compound	system	theory	remark	result
vacuum-separated ZrO2 (100) slab containing 2 cation planes and constructed from the antipolar orthorhombic structure (space group Pbca)	indexed on a 10.1 × 5.3 × 5.1 Å cell, bare	one-shot HSE06 on r2SCAN+rVV10 orbitals and geometries	not checked against measurements; the k-mesh can miss a band edge	ionisation potential averaged over the two faces 8.22 eV; electron affinity referenced to the mean vacuum level of the two surfaces 2.92 eV; calculated bandgap (counting any surface states) 5.3 eV
free-standing Hf0.5Zr0.5O2 slab (parent phase: monoclinic P21/c, orientation: (-111), cation layers: 3)	Hf and Zr in alternate planes, with 4 × (O replaced by 2 F) on each face per 44 Å² cell	r2SCAN+rVV10	not checked against measurements; the k-mesh can miss a band edge	ionisation potential averaged over the two faces 9.98 eV; electron affinity referenced to the mean vacuum level of the two surfaces 5.10 eV; calculated bandgap (counting any surface states) 4.9 eV
free-standing (111) slab of polar orthorhombic (Pca21) HfO2 with 5 cation layers	polar axis c, with 6 H2O taken up on each face per 45 Å² cell	one-shot HSE06 on r2SCAN+rVV10 orbitals and geometries	not checked against measurements; some molecules are loosely bound and turn easily; sensitive to the arrangement of H; the k-mesh can miss a band edge	ionization potential (IP) on the positive-polarization side 4.92 eV; ionisation potential at the negatively polarised face 7.96 eV; EA of the positively polarized surface 0.83 eV; EA (negative polar face) 3.87 eV; calculated bandgap (counting any surface states) 4.1 eV